formula, case, functional, remark, "core-level N 1s binding energy (from the vacuum level of the adsorbate-free surface, calibrated to one measured line) [eV]", core-level N 1s binding-energy shift (relative to the substrate's own line) [eV], final-state (screening) part of the N 1s shift (relative to the substrate's own line) [eV]
bare β-Si3N4(0001), "surface N atom (bonded to N and 2 Si; 0.1 Å below the adsorbate-free surface's top heavy atom) beside reacted O3 (split into O (on Si) and O2 (on N and Si)), coverage 0.67 per nm²", r2SCAN ΔSCF on r2SCAN+rVV10 geometries, "its lab check passed, but had no case like this; the surface is metastable, as it has a lower form; other products may be lower; less sure, as electrons probably drifted into a level that the hole pulls down", 404.59, 1.95, -0.89